When Zn2MoO4(TeO3) [P21] is calculated with PBE+D3 (remark: D3 may have made this false), the cell length a is 5.180 angstrom, the lattice parameter b is 8.493 angstrom, the unit cell dimension c is 7.283 angstrom and the lattice parameter β is 99.96 deg.
We ran MS2 on PrB6 (praseodymium boride) [Pm-3m] and found that its cell length a is 4.121 angstrom. Experimentally, it has a = 4.13 Å (cubic, X-ray diffraction).